DFT results

| Compound | Space group | Case | Method | Remark | Result |
|---|---|---|---|---|---|
| trigonal Hf2Se3Te | P3m1, #156 | [1-100] axis strained uniaxially by -1.5% | r2SCAN+D3(BJ) | - | average transverse strain 0.286 % |
| trigonal W3Mo3Al2C4 (tungsten molybdenum aluminum carbide) | P3m1, #156 | - | hybrid DFT (HSE06) | doubtful: it includes the strain energy of another functional's geometry | E_f 0.1 eV per atom |
| TiMoInC | P-6m2 | - | hybrid DFT (HSE06) | - | E_f -0.5 eV per atom |
| monoclinic RbTlPdF3Br | Pm, #6 | - | hybrid DFT (HSE06) | - | E_f -1.8 eV per atom |
| SrIn2I4 | C2/m | -2.4% biaxial strain in the (010) plane, other dimensions held | r2SCAN+rVV10 | without LO-TO splitting | top zone-centre optical mode 142 cm-1 |
| rhombohedral CuAlSn2O6 (copper aluminum tin oxide) | R3, #146 | under an applied pressure of 8 GPa | DFT (r2SCAN) | - | volumetric change -4.049 % |
| Mg2La2Pd | I4/mmm | +1.5% biaxial strain in the (001) plane | DFT (PBEsol) | - | volume 27 Å^3/atom |
| In2Al3P2Sb3 | R3m | - | hybrid DFT (HSE06) | - | volume 28 Å^3/atom |
| tetragonal CaLu2AlO (calcium lutetium aluminum oxide) | P4/mmm, #123 | - | AM05 | - | volume 20 Å^3/atom |
| D022 TaPd3 | I4/mmm | +1.5% biaxial strain in the (001) plane | CHGNet 0.3.0 (machine-learned potential) | - | strain energy E_s 2.245 meV per atom; average in-plane stress (σ_xx + σ_yy)/2 (tensile > 0) 1.472 GPa |
| monoclinic LiGaSTe | Cc, #9 | - | DFT (LDA) | - | calculated band gap 2.1 eV |
| orthorhombic HfRu2TiO8 (hafnium ruthenium titanium oxide) | Cmm2, #35 | - | DFT (r2SCAN) | - | θ_D from elastic constants 566.0 K |